DFT results

Ni2AuPb (space group P4/mmm) by HSE06 (remark: without LO-TO splitting) → top zone-centre optical mode 187 cm-1
trigonal As3 Ga2 In4 P3 (space group P3m1), P = 3 GPa by PET-OMat-S (machine-learned potential) (remark: without LO-TO splitting) → top zone-centre optical mode 359 cm-1